Within r²SCAN, Ga_Ni substitutional defect in amorphous Ni$_{50}$Zr$_{50}$ (averaged over sites) (remark: this method missed its lab check; a learned potential made the glass; only 2 sites gave a value; sites were chosen for an easy hop of the host's atom) is found to have a Q − Q$_{self}$ for the vacancy hop, with Ni as the self-diffusing atom (barrier difference less binding) of -0.03 eV.
B_Ni substitutional defect in amorphous Ni$_{50}$Zr$_{50}$ (averaged over sites) was studied in PBEsol on r2SCAN geometries (remark: the same calculation in r2SCAN missed its lab check; a learned potential made the glass; only 2 sites gave a value; sites were chosen for an easy hop of the host's atom), where its Q − Q$_{self}$ for the vacancy hop, with Ni as the self-diffusing atom (barrier difference less binding) equals 0.51 eV.
Within RPBE on r2SCAN geometries, Zn_Ni substitutional defect in amorphous Ni$_{50}$Zr$_{50}$ (averaged over sites) (remark: the same calculation in r2SCAN missed its lab check; a learned potential made the glass; only 1 site gave a value; sites were chosen for an easy hop of the host's atom) is found to have a Q − Q$_{self}$ for the vacancy hop, with Ni as the self-diffusing atom (barrier difference less binding) of -0.05 eV.